With r2SCAN+rVV10, we obtain for a film of AgAuF4(112) [I4/mcm] on InSe(0001) [P6_3/mmc] an ideal work of separation (W_sep) of 0.32 J m-2, a minimum distance across the interface d_min of 2.81 angstrom and an interfacial dipole of 0.69 eV. Calculations on a film of NdTe(100) [Fm-3m] on Np(001) [Pnma] with r2SCAN+rVV10 yield an ideal work of separation (W_sep) of 1.74 J m-2, a minimum distance across the interface d_min of 3.07 angstrom and a work function difference (film minus the substrate) of -0.60 eV. Calculations on a film of GdScO3(110) [Pnma] on HfSe2(0001) [P-3m1] with r2SCAN+rVV10 yield an ideal work of separation (W_sep) of 0.34 J m-2, a minimum distance across the interface d_min of 2.91 angstrom and an interfacial dipole of -0.17 eV. Calculations on NiAl(110)/anti-CdI2-type Nb2C(01−12) with r2SCAN+rVV10 yield a separation work of 3.10 J m-2, a Wad (capped at 2γ_metal) of 3.10 J m-2, a contact angle θ of 57 deg and an interlayer distance at the interface of 1.87 angstrom. Calculations on a film of AlInAs2(100) [P-4m2] [zincblende (110)] on Na4OI2(001) [I4/mmm] with r2SCAN+rVV10 yield an ideal work of separation (W_sep) of 0.19 J m-2, a minimum distance across the interface d_min of 3.34 angstrom and an interfacial dipole of 0.42 eV. With r2SCAN+rVV10, we obtain for a film of Fe3Si(110) [Fm-3m] on Co3O4(110) [Fd-3m] (remark: this method failed a lab check: work of separation) an ideal work of separation (W_sep) of 2.39 J m-2. With r2SCAN+rVV10, we obtain for Cu(111)/B-type pentoxide-type Nb2O5(110) (remark: this method failed a lab check: a work of adhesion's change between two substrates) a separation work of 0.96 J m-2, a Wad (capped at 2γ_metal) of 0.96 J m-2 and a contact angle θ of 119 deg. With r2SCAN+rVV10, we obtain for a film of SrO(100) [Fm-3m] on BaO(100) [Fm-3m] an ideal work of separation (W_sep) of 0.42 J m-2, a minimum distance across the interface d_min of 2.67 angstrom and an interfacial dipole of 0.15 eV. With r2SCAN+rVV10, we obtain for a film of Fe4N(110) [Pm-3m] on Te(10-10) [P3_121] (remark: this method failed a lab check: work of separation) an ideal work of separation (W_sep) of 2.44 J m-2. Calculations on a film of La2SiO5(100) [P2_1/c] on BaTiF6(10-10) [R-3m] with r2SCAN+rVV10 yield an ideal work of separation (W_sep) of 0.52 J m-2, a minimum distance across the interface d_min of 2.62 angstrom and an interfacial dipole of -0.96 eV. Calculations on a film of Co(100) [Fm-3m] on B6O(01-12) [R-3m] with r2SCAN+rVV10 (remark: this method failed a lab check: work of separation) yield an ideal work of separation (W_sep) of 3.30 J m-2. With r2SCAN+rVV10, we obtain for a film of GaSe(0001) [P-6m2] on SrTiO3(100) [Pm-3m] an ideal work of separation (W_sep) of 0.33 J m-2, a minimum distance across the interface d_min of 3.16 angstrom and an interfacial dipole of -0.13 eV. With r2SCAN+rVV10, we obtain for a film of Hf3AlN(010) [Cmcm] on Co(111) [Fm-3m] an ideal work of separation (W_sep) of 4.57 J m-2, a minimum distance across the interface d_min of 2.49 angstrom and a work function difference (film minus the substrate) of -0.87 eV. With r2SCAN+rVV10, we obtain for Fm-3m Ag(100) on P213 OsSi(100) (remark: this method failed a lab check: work of separation) an ideal work of separation (W_sep) of 2.40 J m-2. With r2SCAN+rVV10, we obtain for R32 Ni3Se2(01-12) on Aea2 Si2CN4(100) (remark: this method failed a lab check: work of separation) an ideal work of separation (W_sep) of 0.62 J m-2. With r2SCAN+rVV10, we obtain for a film of Pt6Si5(001) [P2_1/m] on HfS3(001) [P2_1/m] (remark: this method failed a lab check: work of separation) an ideal work of separation (W_sep) of 0.84 J m-2.